First-principles data

We ran ωB97M-V without VV10//ωB97X-D3(BJ) on gaseous WCl5(OtBu) (name: (tert-butoxo)pentachlorotungsten) and found that its net dipole moment is 5.79 D.

We ran ωB97X-D3(BJ) on gaseous Mo(CH3)(CO)2(NO) and found that its net dipole moment is 1.34 D.

When gaseous PdCl2(tmeda) (name: dichloro(tetramethylethylenediamine)palladium) is calculated with ωB97M-V without VV10//ωB97X-D3(BJ), the net dipole moment is 11.29 D.

When gaseous Co(SiHCl2)(acac) (acac: acetylacetonate) is calculated with ωB97X-D3(BJ), the net dipole moment is 6.98 D.

When gaseous W(NH2)3Cl2 is calculated with ωB97X-D3(BJ), the net dipole moment is 5.92 D.

We ran ωB97X-D3(BJ) on gaseous Ta(N(CH3)2)4(CH3O) and found that its net dipole moment is 1.33 D.

When gaseous Sc(GeH2Cl)Cl2 is calculated with ωB97X-D3(BJ), the net dipole moment is 2.52 D.

We ran rev-vdW-DF2 on gaseous Co(C7H10N2)2(C8H5F3NO)2 (C7H10N2 has SMILES CN(C)c1ccncc1, C8H5F3NO has SMILES [O-]C(=Cc1ccccn1)C(F)(F)F) (from the solid, SG P-1, 1 formula unit in the primitive cell) (remark: a free molecule has an imaginary mode) and found that its permanent electric dipole moment (μ) is 0.00 D.

We ran ωB97X-D3(BJ) on gaseous Zr(C2H5)2Cl2 and found that its net dipole moment is 3.95 D.

We ran ωB97X-D3(BJ) on gaseous IrH(PF3)4 and found that its net dipole moment is 0.54 D.

When gaseous Dy(C10H10F7O2)3(phen) (C10H10F7O2 has SMILES CC(C)(C)C(=O)C=C([O-])C(F)(F)C(F)(F)C(F)(F)F) (from the crystal with space group P21/c, 4 formula units per primitive cell) is calculated with rev-vdW-DF2, the permanent electric dipole moment (μ) is 9.82 D, the Dy-O bond length (avg.) is 2.312 Å and the Dy-N bond length (avg.) is 2.549 Å.

When gaseous Al(GeH2Cl)(CH3)2 is calculated with ωB97X-D3(BJ), the net dipole moment is 1.41 D.

When gaseous SiH2ClOH is calculated with ωB97X-D3(BJ), the net dipole moment is 1.43 D.

We ran rev-vdW-DF2 on gaseous TiC17H34O6, the monomer of Ti2(C8H13O3)2(OiPr)6 (C8H13O3 has SMILES CC([O-])=CC(=O)OC(C)(C)C) (from the crystal with space group P-1, 2 formula units per primitive cell, hypothetical packing copied from the Zr analogue) and found that its permanent electric dipole moment (μ) is 1.07 D.

We ran ωB97X-D3(BJ) on gaseous triplet CuH(CH3)I (remark: a species has a lower, rearranged form; a species is a high-lying triplet, not what would really form) and found that its net dipole moment is 3.78 D.

When gaseous CrO2(OiPr)2 (name: diisopropoxodioxochromium) is calculated with ωB97M-V without VV10//ωB97X-D3(BJ), the net dipole moment is 3.38 D.